[B3LYP-D4/C-PCM with no outer waters] [B(OH)3] in water, trigonal planar, singlet: bond length from B to hydroxide = 1.371 Å